Computed values

r2SCAN meta-GGA gives UTiO5 in C2/c an electron occupation of the 6d subshell per uranium atom of 1.6, a mean energy of the filled uranium 6d states measured from the valence band edge of -3.35 eV, an electron occupation of the 5f subshell per uranium atom of 2.4, a mean energy of the filled uranium 5f states measured from the valence band edge of -2.06 eV, an electron occupation of the 3d subshell per titanium atom of 1.9 and a mean energy of the filled titanium 3d states measured from the valence band edge of -3.11 eV.

r2SCAN meta-GGA gives C2 Nb4 Sn1 Zn1 in P-6m2 an electron occupation of the 5p subshell per tin atom of 2.7, a band center ε_5p − EF of occupied Sn states of -3.95 eV, an electron occupation of the 2p subshell per carbon atom of 3.2 and a band center ε_2p − EF of occupied C states of -4.71 eV.

r²SCAN+U gives Cr1 Mg1 O6 Pu1 in P-31c an electron occupation of the 2p subshell per oxygen atom of 4.7 and a mean energy of the filled oxygen 2p states measured from the valence band edge of -3.33 eV.

r2SCAN meta-GGA predicts that Ti6Ir5Ga in C2/m has an electron occupation of the 3d subshell per titanium atom of 2.9, a band center ε_3d − EF of occupied Ti states of -2.47 eV, an electron occupation of the 5d subshell per iridium atom of 7.9, a band center ε_5d − EF of occupied Ir states of -3.50 eV, an electron occupation of the 4s subshell per gallium atom of 1.2 and a band center ε_4s − EF of occupied Ga states of -7.40 eV.

r2SCAN meta-GGA gives Pt9 Sn1 Y2 in P4/mmm an electron occupation of the 5p subshell per tin atom of 2.5 and a band center ε_5p − EF of occupied Sn states of -5.22 eV.

r2SCAN meta-GGA gives Al1 Ir1 Mn1 Rh1 in F-43m an electron occupation of the 3p subshell per aluminum atom of 2.3 and a band center ε_3p − EF of occupied Al states of -4.19 eV.

r2SCAN meta-GGA predicts that AgGa3Sn in P21/m has an electron occupation of the 5s subshell per tin atom of 1.4, a band center ε_5s − EF of occupied Sn states of -6.92 eV, an electron occupation of the 5p subshell per tin atom of 2.3 and a band center ε_5p − EF of occupied Sn states of -3.22 eV.

r2SCAN meta-GGA predicts that CeTi2O6 in C2/c has an electron occupation of the 5d subshell per cerium atom of 1.3, a mean energy of the filled cerium 5d states measured from the valence band edge of -2.90 eV, an electron occupation of the 4f subshell per cerium atom of 0.8, a mean energy of the filled cerium 4f states measured from the valence band edge of -1.39 eV, an electron occupation of the 3d subshell per titanium atom of 1.9 and a mean energy of the filled titanium 3d states measured from the valence band edge of -2.88 eV.

r²SCAN+rVV10 predicts that La1 P4 Pa1 Sr2 in P2/m has an electron occupation of the 5d subshell per lanthanum atom of 2.0, an electron occupation of the 4f subshell per lanthanum atom of 0.2, a mean energy of the filled lanthanum 4f states measured from the valence band edge of -1.05 eV, an electron occupation of the 6d subshell per protactinium atom of 2.9, an electron occupation of the 5f subshell per protactinium atom of 1.6 and a mean energy of the filled protactinium 5f states measured from the valence band edge of -1.02 eV.

r²SCAN+U+rVV10 predicts that Cl5 Fr2 Mo1 O1 in I4mm has an electron occupation of the 4d subshell per molybdenum atom of 3.8, a mean energy of the filled molybdenum 4d states measured from the valence band edge of -3.71 eV, an electron occupation of the 2p subshell per oxygen atom of 4.5, a mean energy of the filled oxygen 2p states measured from the valence band edge of -3.68 eV, an electron occupation of the 3p subshell per chlorine atom of 5.5 and a mean energy of the filled chlorine 3p states measured from the valence band edge of -1.61 eV.

r2SCAN meta-GGA gives Cu1 In1 Mg1 Pd1 in F-43m an electron occupation of the 5p subshell per indium atom of 2.9 and a band center ε_5p − EF of occupied In states of -3.20 eV.

r2SCAN meta-GGA predicts that Ba3 O9 Pt1 Ru1 Y1 in C2/m has an electron occupation of the 5p subshell per barium atom of 5.9, a mean energy of the filled barium 5p states measured from the valence band edge of -11.71 eV, an electron occupation of the 4d subshell per yttrium atom of 1.4, a mean energy of the filled yttrium 4d states measured from the valence band edge of -3.46 eV, an electron occupation of the 5d subshell per platinum atom of 7.6 and a mean energy of the filled platinum 5d states measured from the valence band edge of -3.88 eV.

r2SCAN meta-GGA predicts that Ir2 Sc5 Sn4 in Pbam has an electron occupation of the 5p subshell per tin atom of 3.0 and a band center ε_5p − EF of occupied Sn states of -3.18 eV.

r2SCAN meta-GGA gives Co2 Pt1 in C2/m an electron occupation of the 3d subshell per cobalt atom of 7.7, a band center ε_3d − EF of occupied Co states of -2.86 eV, an electron occupation of the 5d subshell per platinum atom of 9.0 and a band center ε_5d − EF of occupied Pt states of -3.99 eV.

r2SCAN meta-GGA predicts that K2SrOsO5 in Immm has an electron occupation of the 3p subshell per potassium atom of 5.9, a mean energy of the filled potassium 3p states measured from the valence band edge of -13.38 eV, an electron occupation of the 5d subshell per osmium atom of 5.0, a mean energy of the filled osmium 5d states measured from the valence band edge of -5.34 eV, an electron occupation of the 2p subshell per oxygen atom of 5.0 and a mean energy of the filled oxygen 2p states measured from the valence band edge of -3.32 eV.

r2SCAN meta-GGA predicts that Al4 Y3 in Immm has an electron occupation of the 4d subshell per yttrium atom of 2.2, a band center ε_4d − EF of occupied Y states of -1.63 eV, an electron occupation of the 3p subshell per aluminum atom of 2.3 and a band center ε_3p − EF of occupied Al states of -2.39 eV.

r2SCAN meta-GGA gives Hf1 Na3 Se6 V2 in C2/m an electron occupation of the 5d subshell per hafnium atom of 2.6, an electron occupation of the 3d subshell per vanadium atom of 3.7, a mean energy of the filled vanadium 3d states measured from the valence band edge of -1.30 eV, an electron occupation of the 4p subshell per selenium atom of 4.9 and a mean energy of the filled selenium 4p states measured from the valence band edge of -2.92 eV.

r2SCAN meta-GGA gives BaSn5 in P6/mmm an electron occupation of the 5p subshell per barium atom of 6.0, a band center ε_5p − EF of occupied Ba states of -14.15 eV, an electron occupation of the 5s subshell per tin atom of 1.6, a band center ε_5s − EF of occupied Sn states of -6.84 eV, an electron occupation of the 5p subshell per tin atom of 2.6 and a band center ε_5p − EF of occupied Sn states of -2.92 eV.

r2SCAN meta-GGA gives Zr4CAs2N in P-3m1 an electron occupation of the 4p subshell per arsenic atom of 3.8, a band center ε_4p − EF of occupied As states of -2.97 eV, an electron occupation of the 2p subshell per nitrogen atom of 4.1 and a band center ε_2p − EF of occupied N states of -4.85 eV.

r2SCAN meta-GGA gives Ag2 Rh1 Y1 in P4/mmm an electron occupation of the 4d subshell per yttrium atom of 2.1, a band center ε_4d − EF of occupied Y states of -3.38 eV, an electron occupation of the 4d subshell per rhodium atom of 8.6, a band center ε_4d − EF of occupied Rh states of -2.58 eV, an electron occupation of the 4d subshell per silver atom of 9.8 and a band center ε_4d − EF of occupied Ag states of -5.75 eV.

r2SCAN meta-GGA gives Ag2ZnGa in Imm2 an electron occupation of the 4d subshell per silver atom of 9.8, a band center ε_4d − EF of occupied Ag states of -5.36 eV, an electron occupation of the 3d subshell per zinc atom of 10, a band center ε_3d − EF of occupied Zn states of -7.79 eV, an electron occupation of the 4s subshell per gallium atom of 1.4 and a band center ε_4s − EF of occupied Ga states of -6.46 eV.

r²SCAN+rVV10 gives C24H20BRb in I-42m an electron occupation of the 1s subshell per hydrogen atom of 0.7 and a mean energy of the filled hydrogen 1s states measured from the valence band edge of -5.31 eV.

r²SCAN+rVV10 gives C16H12Br2CuN8 in P-1 an electron occupation of the 3d subshell per copper atom of 9.4, a mean energy of the filled copper 3d states measured from the valence band edge of -2.48 eV, an electron occupation of the 2p subshell per carbon atom of 2.8, a mean energy of the filled carbon 2p states measured from the valence band edge of -5.50 eV, an electron occupation of the 2p subshell per nitrogen atom of 3.2 and a mean energy of the filled nitrogen 2p states measured from the valence band edge of -5.08 eV.

r²SCAN+rVV10 gives Se2 Sm1 Tl1 in R-3m an electron occupation of the 6s subshell per thallium atom of 1.9, a mean energy of the filled thallium 6s states measured from the valence band edge of -4.89 eV, an electron occupation of the 6p subshell per thallium atom of 0.9, an electron occupation of the 5d subshell per samarium atom of 1.8, an electron occupation of the 4p subshell per selenium atom of 4.6 and a mean energy of the filled selenium 4p states measured from the valence band edge of -2.58 eV.

r2SCAN meta-GGA predicts that TiPd4Cu in C2/m has an electron occupation of the 3d subshell per titanium atom of 2.6, a band center ε_3d − EF of occupied Ti states of -2.67 eV, an electron occupation of the 4d subshell per palladium atom of 9.3, a band center ε_4d − EF of occupied Pd states of -3.06 eV, an electron occupation of the 3d subshell per copper atom of 9.7 and a band center ε_3d − EF of occupied Cu states of -2.55 eV.

r2SCAN meta-GGA predicts that CaY2Mg3 in P4/mmm has an electron occupation of the 4d subshell per yttrium atom of 2.5 and a band center ε_4d − EF of occupied Y states of -1.04 eV.

r2SCAN meta-GGA gives As2 H3 Na1 O7 in C2/m an electron occupation of the 2p subshell per oxygen atom of 5.0 and a mean energy of the filled oxygen 2p states measured from the valence band edge of -2.43 eV.

r²SCAN+rVV10 predicts that Li3 Se4 Ti1 Tl1 in P-43m has an electron occupation of the 6s subshell per thallium atom of 1.9, a mean energy of the filled thallium 6s states measured from the valence band edge of -3.73 eV, an electron occupation of the 6p subshell per thallium atom of 0.9, an electron occupation of the 3d subshell per titanium atom of 2.8, a mean energy of the filled titanium 3d states measured from the valence band edge of -1.49 eV and an electron occupation of the 4p subshell per selenium atom of 4.9.

r2SCAN meta-GGA gives As4 Hf1 Ni3 Pd1 Ti1 Zr1 in Pm an electron occupation of the 4p subshell per arsenic atom of 3.8 and a band center ε_4p − EF of occupied As states of -4.41 eV.

r2SCAN meta-GGA gives Ga1 Ge1 Pd2 Sr1 in P4/nmm an electron occupation of the 4d subshell per palladium atom of 9.3, a band center ε_4d − EF of occupied Pd states of -3.48 eV, an electron occupation of the 4s subshell per gallium atom of 1.3, a band center ε_4s − EF of occupied Ga states of -6.31 eV, an electron occupation of the 4p subshell per gallium atom of 2.2 and a band center ε_4p − EF of occupied Ga states of -2.83 eV.

r²SCAN+rVV10 gives Cl5 K2 Li1 Mg1 in Cmc2_1 an electron occupation of the 3p subshell per potassium atom of 6.0, a mean energy of the filled potassium 3p states measured from the valence band edge of -11.08 eV, an electron occupation of the 3p subshell per chlorine atom of 5.8 and a mean energy of the filled chlorine 3p states measured from the valence band edge of -1.23 eV.

r²SCAN+rVV10 gives C15H13Cl2N3O5 in Cc an electron occupation of the 2p subshell per carbon atom of 2.6, a mean energy of the filled carbon 2p states measured from the valence band edge of -5.41 eV, an electron occupation of the 1s subshell per hydrogen atom of 0.6, a mean energy of the filled hydrogen 1s states measured from the valence band edge of -5.51 eV, an electron occupation of the 2p subshell per oxygen atom of 4.4 and a mean energy of the filled oxygen 2p states measured from the valence band edge of -3.78 eV.